Calculated properties

Crystal, Space group, Functional, Minimum vertical QP gap in eigenvalue-only self-consistent GW with fixed W (evGW0) [eV]
Mg18GeSe6S13, No. 146, evGW0 from r²SCAN, 4.09
In2SeS2, No. 160, evGW0 from r²SCAN, 1.64